DFT results

adatom–rest-atom Si(111)(2×2) dosed from the pristine state to 7.8 adsorbed HF per nm² (simulation cell with a 1.53 nm² cross-section parallel to the surface) was studied in r²SCAN+rVV10 (remark: a rebuilt layer, which a real surface needn't reach; from a provisional projection), where its H-Si ICOHP (avg.), added H attached to 1 Si equals -6.12 eV and its average covalent bond order ICOBI between H and Si for newly added H bonded to 1 Si equals 0.93.